Calculated properties

HfZr3 [P6_3/mmc, hexagonal], (0001) face, 10.2 Å slab | GGA-PBEsol | surface energy: 1.83 J/m²
TiNiSi2 [Pmn21], (100) surface, 5.7 Å film | GGA-PBEsol | surface energy: 1.67 J/m²
AgInSn [Cm, monoclinic], (0 1 0) face, 4.3 Å slab | GGA-PBE | surface energy: 0.44 J/m²
WVN2 [P-3m1, trigonal], (10-10) face, 9.7 Å slab | WC (remark: doubtful: it includes the strain energy of another functional's geometry) | surface energy: 2.51 J/m²
rock-salt ScN [Fm-3m, cubic], (1 1 0) face, 7.9 Å slab | GGA-PBEsol | surface energy: 3.04 J/m²
InGa2Sb3 [Cm, monoclinic], (0 1 0) face, 20.2 Å slab | GGA-PBEsol (remark: doubtful: it includes the strain energy of another functional's geometry) | surface energy: 0.56 J/m²
B20 CoSi [P2_13, cubic], (0 0 1) face, 8.8 Å slab | GGA-PBEsol | surface energy: 2.26 J/m²
BeZn2SSe2 [P3m1, trigonal], (11-20) face, 3.8 Å slab | r²SCAN+D4 (remark: doubtful: it includes the strain energy of another functional's geometry) | surface energy: 0.35 J/m²
CdSb4 [P2_1/c, monoclinic], (0 0 1) face, 13.6 Å slab | RPBE (remark: doubtful: it includes the strain energy of another functional's geometry) | surface energy: 0.26 J/m²
K2CdSiSe4 [I-4, tetragonal], (1 0 0) face, 11.3 Å slab | GGA-PBE | surface energy: 0.19 J/m²
HfCuGe [I4/mmm], (001) surface, 13.3 Å film | LDA (remark: doubtful: it includes the strain energy of another functional's geometry) | surface energy: 2.05 J/m²
TiS2 [I-42d, tetragonal], (1 1 0) face, 7.6 Å slab | GGA-PBE (remark: doubtful: it includes the strain energy of another functional's geometry) | surface energy: -0.11 J/m²
CdHg4S5 [Imm2, orthorhombic], (1 0 0) face, 8.3 Å slab | PET-OMat-S (machine-learned potential) | surface energy: 0.19 J/m²
In3Al2As5 [Imm2, orthorhombic], (1 0 0) face, 6.3 Å slab | LDA (remark: doubtful: it includes the strain energy of another functional's geometry) | surface energy: 0.77 J/m²
HfTiO4 [C2/m, monoclinic], (1 0 0) face, 5.0 Å slab | GGA-PBEsol | surface energy: 1.28 J/m²
Co2ZrSi2 [I4/mmm, tetragonal], (1 0 0) face, 7.4 Å slab | GGA-PBE (remark: doubtful: it includes the strain energy of another functional's geometry) | surface energy: 2.72 J/m²
TaW5 [P2/m, monoclinic], (1 0 0) face, 5.5 Å slab | LDA | surface energy: 4.04 J/m²
6H-ZnS, (10-10) face, 11.1 Å slab | GGA-PBE | surface energy: 0.74 J/m²
RbScO2 [R-3m, rhombohedral], (11-20) face, 9.6 Å slab | LDA | surface energy: 1.02 J/m²
HfZrAu4 [C2/m, monoclinic], (1 0 0) face, 8.7 Å slab | GGA-PBEsol | surface energy: 1.77 J/m²
PtNiSi2 [Pmc2_1, orthorhombic], (0 1 0) face, 17.3 Å slab | PET-MAD-S 1.6 (machine-learned potential) | surface energy: 2.37 J/m²
TiNbSi2 [Immm, orthorhombic], (0 1 0) face, 8.9 Å slab | PET-OMat-S (machine-learned potential) | surface energy: 1.10 J/m²
Sn5SeTe4 [R-3m, rhombohedral], (11-20) face, 4.4 Å slab | PET-OMat-S (machine-learned potential) | surface energy: 0.14 J/m²
NiCu2Al [F-43m, cubic], (1 1 0) face, 6.0 Å slab | GGA-PBEsol | surface energy: 1.82 J/m²